Calculations on a Fe-on-Pt substitution in orthorhombic PtSi (Pnma) (on 1 of 16 sublattice sites) with r2SCAN+rVV10 yield a density of electronic states g(E) within roughly 0.4 eV on either side of the Fermi level of 0.239 states/eV per atom.

With GGA-PBEsol, we obtain for the (100) surface of LaPdAuGe2 (P4/nmm) (8.8 Å film) a density of electronic states g(E) within roughly 0.2 eV on either side of the Fermi level of 0.648 states/eV per atom.

With r2SCAN+D3(BJ), we obtain for a Ti-on-Nb substitution in 1T-NbTe2 (P-3m1) (on 1 of 9 sublattice sites) a lattice constant a of 3.697 angstrom, a lattice parameter c of 6.768 angstrom, an average nearest-neighbor distance at the 6-coordinate dopant site of 2.744 angstrom and a volume change per atom of -0.724 %.

With GAM, we obtain for a Pd-on-Ni substitution (next to 4 Fe, 2 Ni and 6 Pt) in Fe3Co2Pt3Ni4 (Pmm2) (on 1 of 16 sublattice sites) (remark: doubtful: it includes the strain energy of another functional's geometry) a substitution energy of 0.22 eV.

Calculations on a neutral S interstitial in TaSn4S7Se3 (P3m1) (45-atom cell) with rVV10 yield a density of electronic states g(E) within roughly 0.4 eV on either side of the Fermi level of 0.216 states/eV per atom.

Calculations on an As-on-S substitution (site 2 of 2) in ZnIn2S2Se2 (P1) (on 1 of 10 sublattice sites) with LDA yield a computed energy separation between the highest filled and lowest empty states of 0.290 eV.

Calculations on CoPtZn2 (1 1 0) (Fm-3m) (4.2 Å thick film) with GGA-PBEsol yield a surface energy per unit area of 1.67 J m-2.

With HISS, we obtain for AuGaS2 (0 1 0) (Cc) (16.8 Å thick film) (remark: doubtful: it includes the strain energy of another functional's geometry) a surface energy per unit area of 0.30 J m-2.

With HSE, we obtain for IrCoNiAl3 (Amm2) a density of electronic states g(E) within roughly 0.2 eV on either side of the Fermi level of 0.180 states/eV per atom, an electron spin polarization in an energy window around E_F of 28.89 % and a maximum atom-resolved spin moment of 1.447 μB.

With LDA, we obtain for In3SeF7 (P3m1) a computed energy band gap of 2.48 eV.

Calculations on EuCuGa2 (Cmcm) with GGA-PBEsol yield an isotropic Poisson ratio (VRH) of 0.289, a longitudinal wave speed c_L in a polycrystal of 3.709 km s⁻¹, a transverse sound velocity v_t of the polycrystalline aggregate of 2.019 km s⁻¹ and a Debye temperature Θ_D from the average sound velocity of 252.4 K.

Calculations on BaAu3Si (R3m) with GGA-PBEsol yield a volume per atom of 22.6 Å3/atom.

With HSE, we obtain for Cd2SSe (I-42d) a computed energy band gap of 1.74 eV.

Calculations on an O-on-F substitution in MgTl2MnF6 (Fm-3m) (on 1 of 18 sublattice sites) with r²SCAN yield a substitution energy of 2.43 eV.

Calculations on MgCu2O4 (Imma) with GGA-PBEsol yield a density of electronic states g(E) within roughly 0.4 eV on either side of the Fermi level of 0.748 states/eV per atom, an electron spin polarization in an energy window around E_F of -4.01 % and a maximum atom-resolved spin moment of 0.089 μB.

Calculations on a Hf-on-Al substitution in ZnAl2O4 spinel (on 1 of 16 sublattice sites) with HSE yield a computed maximum gap around the Fermi energy of 5.524 eV and a computed energy separation between the highest filled and lowest empty states of 0.000 eV.

With PBEsol+DMFT, we obtain for FeRuPd2Ni4B4 (Amm2) a largest local d moment surviving at long times in the paramagnet of 1.732 μB, a largest instantaneous d-shell magnetic moment of 2.316 μB and a quasiparticle mass enhancement factor m*/m_b of 2.301.

With HSE, we obtain for InGa4As4Sb (Imm2) a computed smallest valence-to-conduction band gap at the same k-point of 0.613 eV.

Calculations on Sc3PtGa2Al3 (P-62m) with r²SCAN yield a density of electronic states g(E) within roughly 0.4 eV on either side of the Fermi level of 0.254 states/eV per atom.

Calculations on Zn2In3MnS8 (R-3m) with PBEsol+DMFT yield a largest local d moment surviving at long times in the paramagnet of 3.980 μB and a largest instantaneous d-shell magnetic moment of 4.102 μB.

With r2SCAN+D3(BJ)-ATM, we obtain for RuRh5Al6 (0 0 1) (Immm) (18.9 Å thick film) a surface energy per unit area of 2.49 J m-2.

Calculations on a Rh-on-Pd substitution (4-fold site) in Pd2Si (P31m) (on 1 of 18 sublattice sites) with r²SCAN yield a density of electronic states g(E) within roughly 0.4 eV on either side of the Fermi level of 0.256 states/eV per atom.

With HSE, we obtain for FePdPt3 (Cm) a computed energy band gap of 0.00 eV.

With HSE, we obtain for a neutral Ag vacancy in La3RhAg2In3 (P31m) (vs. pure elements, 27 atoms/cell) (remark: doubtful: it includes the strain energy of another functional's geometry) a ΔE_f of 0.88 eV.